[r²SCAN+rVV10] KSn2F5 (I4/mmm): E_f = -2.64 eV/atom
[r²SCAN+rVV10] Rb2AuICl6 (No. 65): E_f = -1.16 eV/atom
[r²SCAN+rVV10] InCl (Cmcm): E_f = -1.00 eV/atom; vs experiment: InCl (α): formation enthalpy -186.19 kJ/mol (298 K)
[DFT-PBEsol] CaTiO3 (R-3): E_f = -3.20 eV/atom; vs experiment: CaTiO3 (perovskite, Pnma): formation enthalpy -3.4426 eV/atom (298 K)
[r²SCAN+rVV10] Be3Ti2N4 (P-6m2): E_f = -1.48 eV/atom
[DFT (r2SCAN)] beta′-AgCd: E_f = -0.07 eV/atom; vs experiment: formation enthalpy -10.9 kJ/mol (298 K)
[r²SCAN+rVV10] RbBaBiBr2 (No. 129): E_f = -1.78 eV/atom
[DFT (r2SCAN)] CsGaCr2O8 (No. 164): E_f = -1.97 eV/atom
[r²SCAN+rVV10] Y4Ni2RuI2 (No. 164): E_f = -0.70 eV/atom
[DFT (r2SCAN)] Ra8HfSn3O16 (No. 139), nonmagnetic calculation: E_f = -2.70 eV/atom
[DFT (r2SCAN)] La2CSe (R-3m): E_f = -1.23 eV/atom
[DFT (r2SCAN)] ReGa (No. 194): E_f = -0.06 eV/atom